| Compound | Space group | System | Theory | Remark | Defect formation energy [eV] |
|---|---|---|---|---|---|
| Au2Cu2Sn | I4mm | neutral Cu vacancy (9-fold site), 25-atom cell, from the pure elements | PET-MAD-S 1.6 (machine-learned potential) | - | -0.21 |
| Cd$_{5}$ZnS$_{3}$Se$_{3}$ | Cm | Vac$_{\mathrm{Cd}}^{0}$ defect (site 4 of 5), 24-atom supercell, referenced to the pure elements | DFT-LDA | doubtful: it includes the strain energy of another functional's geometry | 3.97 |
| RhCu7 | Fm-3m | neutral Rh-on-Cu antisite (next to 12 Cu), 32-atom cell, Rh-rich | PET-OMat-S (machine-learned potential) | - | 0.30 |
| Na$_{3}$GaI$_{4}$ | I4/mmm | Na$_{\mathrm{Ga}}^{0}$ defect, 32-atom supercell, referenced to the pure elements | vdW-DF-C09 | doubtful: it includes the strain energy of another functional's geometry | -1.91 |
| Li$_{3}$SrNb$_{4}$O$_{12}$ | Im$\bar{3}$ | Vac$_{\mathrm{O}}^{0}$ defect, 40-atom supercell, referenced to the pure elements | SevenNet-0 (machine-learned potential) | - | 5.58 |
| ScCr$_{2}$Pd$_{9}$ | P4/mmm | Cr$_{\mathrm{Pd}}^{0}$ defect (site 3 of 4), 48-atom supercell, referenced to the pure elements | DFT (PBEsol) | not the ground state | 0.83 |
| CaY$_{2}$ZrP$_{4}$ | P2/m | Vac$_{\mathrm{Y}}^{0}$ defect (site 1 of 2), 32-atom supercell, referenced to the pure elements | PET-OMAD-S (machine-learned potential) | - | 6.42 |
| Si$_{2}$Se | - | Si$_{\mathrm{Se}}^{0}$ defect in a sheet, 24-atom simulation cell, Se-rich chemical potentials | PET-OMat-S (machine-learned potential) | - | 2.38 |
| Ba2Pt3PdZn4 | P-4m2 | neutral Zn vacancy (site 3 of 3), 30-atom cell, from the pure elements | DFT (PBEsol) | - | 1.23 |
| ZrSn$_{3}$S$_{7}$Se | Pm | Vac$_{\mathrm{S}}^{0}$ defect (site 6 of 7), 36-atom supercell, referenced to the pure elements | PET-OMat-S+D3(BJ) (machine-learned potential) | - | 1.87 |
| CdZn$_{3}$Se$_{3}$Te | R3m | Vac$_{\mathrm{Zn}}^{0}$ defect, 32-atom supercell, referenced to the pure elements | DFT (PBEsol) | - | 2.74 |
| Sn$_{2}$Si$_{6}$C$_{5}$Ge$_{3}$ | Pm | Vac$_{\mathrm{Si}}^{0}$ defect (site 3 of 6), 32-atom supercell, referenced to the pure elements | r2SCAN meta-GGA | - | -1.59 |
| Ti$_{2}$W$_{2}$N$_{3}$ | I4/mmm | Vac$_{\mathrm{W}}^{0}$ defect, 35-atom supercell, referenced to the pure elements | DFT (PBEsol) | - | 1.13 |
| Au7CuSn8 | P-3m1 | neutral Au vacancy (site 2 of 4), 48-atom cell, from the pure elements | r2SCAN meta-GGA | - | 0.83 |
| W$_{2}$MoVSe$_{8}$ | Pmm2 | Va$_{\mathrm{W}}^{0}$ defect (site 2 of 2), 24-atom supercell, referenced to the pure elements | HSE06 hybrid DFT | doubtful: it includes the strain energy of another functional's geometry | 5.66 |
| Sb2AsS2 | - | neutral As vacancy in a sheet, 30-atom cell, from the pure elements | r2SCAN meta-GGA | - | 1.55 |